Computed values

## WSi5C6 (space group P2, #3), N-on-C substitution (N_C) (next to 3 Si and 1 W), 1 out of 12
r2SCAN+SOC results
remark: doubtful: it includes the strain energy of another functional's geometry
substitution energy: -0.49 eV

## BeZn3Se4 (space group R3m, #160), Cl-on-Se substitution (Cl_Se) (site 4 of 4), 1 out of 16
PBEsol results
substitution energy: 1.37 eV

## Ta2AuAl (space group Immm, #71), Cu-on-Au substitution (Cu_Au), 1 out of 9
r2SCAN+D3(BJ)-ATM results
substitution energy: 0.73 eV

## Ag5Se4 (space group I4/m, #87), Sb-on-Ag substitution (Sb_Ag) (6-fold site), 1 out of 15
optPBE-vdW results
remark: doubtful: it includes the strain energy of another functional's geometry
substitution energy: -0.71 eV

## TiAuAl (space group F-43m), Sc substituting for Ti, 1 in 8
r²SCAN results
substitution energy: -0.29 eV

## ScRhNiZn (space group F-43m, #216), Pd-on-Ni substitution (Pd_Ni), 1 out of 8
PET-OMat-S (machine-learned potential) results
substitution energy: -0.74 eV

## In8SeS7 (space group Pm, #6), As-on-S substitution (As_S) (site 4 of 7), 1 out of 14
r2SCAN+D3(BJ)-ATM results
substitution energy: 2.07 eV

## K2Li2RhO4 (space group C2/m), F substituting for O (3-fold site), 1 in 16
r²SCAN results
substitution energy: -1.52 eV

## Cd2Zn2S3Se (space group Amm2, #38), Hg-on-Zn substitution (Hg_Zn), 1 out of 8
HSE06 results
substitution energy: 1.35 eV

## reidite (ZrSiO4) (space group I41/a), La substituting for Zr, 1 in 4
HSE06 results
remark: doubtful: it includes the strain energy of another functional's geometry
substitution energy: 3.74 eV

## hexagonal Ga2S3, As-on-Ga substitution (As_Ga) (site 1 of 2), 1 out of 12
HSE06 results
remark: doubtful: it includes the strain energy of another functional's geometry
substitution energy: 2.61 eV

## La5Cu2Bi (space group I4/mcm, #140), Y-on-La substitution (Y_La) (12-fold site), 1 out of 20
PET-OMAD-S (machine-learned potential) results
remark: doubtful: the cells may differ in a second way, such as a distortion that only some of them made, so their differences needn't come from the stated change
substitution energy: 0.00 eV

## Ni2ZrGe2 (space group I4/mmm, #139), Si-on-Ge substitution (Si_Ge), 1 out of 10
PBEsol results
substitution energy: -0.67 eV

## AuCu2InSn4 (space group P-3m1, #164), Ni-on-Cu substitution (Ni_Cu), 1 out of 8
r²SCAN results
substitution energy: -0.52 eV

## Rb2PdN2O4Cl2 (space group Cmce, #64), S-on-O substitution (S_O), 1 out of 16
r²SCAN results
substitution energy: 1.85 eV

## IrAg2CuAl4 (space group P3m1, #156), Au-on-Ir substitution (Au_Ir), 1 out of 4
rev-vdW-DF2 results
remark: doubtful: it includes the strain energy of another functional's geometry
substitution energy: 0.87 eV

## Mg3HgSe4 (space group P-43m, #215), Sb-on-Se substitution (Sb_Se), 1 out of 16
r²SCAN results
substitution energy: 3.17 eV

## TcCl3 (space group R-3m, #166), Ru-on-Tc substitution (Ru_Tc), 1 out of 6
MACE-MPA-0+D3(BJ) (machine-learned potential) results
substitution energy: 1.13 eV

## SiO2 (space group Cmc21, #36), F-on-O substitution (F_O) (site 2 of 5), 1 out of 16
vdW-DF-C09 results
remark: doubtful: it includes the strain energy of another functional's geometry
substitution energy: 3.51 eV

## ZrO2 (space group P42/nmc, #137), Pd-on-Zr substitution (Pd_Zr), 1 out of 16
OFR2 results
remark: doubtful: it includes the strain energy of another functional's geometry
substitution energy: 10.30 eV

## Pb4SnS4Se (space group C2, #5), In-on-Sn substitution (In_Sn), 1 out of 5
r2SCAN+rVV10 results
remark: doubtful: the cells may differ in a second way, such as a distortion that only some of them made, so their differences needn't come from the stated change
substitution energy: -0.03 eV

## LiCa2NTe (space group P4/mmm, #123), Pb-on-Li substitution (Pb_Li), 1 out of 6
r²SCAN results
remark: doubtful
substitution energy: 2.83 eV

## Ga4GeSb2Te (space group I-42m), P substituting for Sb, 1 in 10
r2SCAN+rVV10 results
substitution energy: -0.41 eV

## epsilon-TaN (space group P-62m, #189), Ni-on-Ta substitution (Ni_Ta) (6-fold site), 1 out of 18
r2SCAN+rVV10 results
remark: doubtful: it includes the strain energy of another functional's geometry
substitution energy: 3.97 eV

## YPtSi (space group Pnma, #62), Lu-on-Y substitution (Lu_Y), 1 out of 8
optB88-vdW results
remark: doubtful: it includes the strain energy of another functional's geometry
substitution energy: 0.16 eV

## MgPt5Ga (space group P4/mmm, #123), As-on-Ga substitution (As_Ga), 1 out of 4
r2SCAN+SOC results
substitution energy: -0.04 eV

## ZnSnAsSb (space group Cc), Pb substituting for Sn, 1 in 8
HSE06 results
substitution energy: 0.54 eV

## Hf4AlC2Sb (space group P-6m2, #187), Bi-on-Sb substitution (Bi_Sb), 1 out of 4
PBEsol results
substitution energy: 0.69 eV

## Cu3Au-type Ni3Sn, Ga-on-Ni substitution (Ga_Ni), 1 out of 24
r²SCAN results
substitution energy: 0.07 eV

## BeHg3Te4 (space group Amm2, #38), Br-on-Te substitution (Br_Te) (next to 1 Be and 3 Hg), 1 out of 16
SevenNet-l3i5 (machine-learned potential) results
substitution energy: -0.79 eV

## Ca3ZnO (space group R-3m, #166), In-on-Zn substitution (In_Zn), 1 out of 7
r²SCAN results
substitution energy: -1.21 eV

## MgGeP2 (space group I-42d), Bi substituting for Mg, 1 in 10
mBEEF results
remark: doubtful: it includes the strain energy of another functional's geometry
substitution energy: 3.66 eV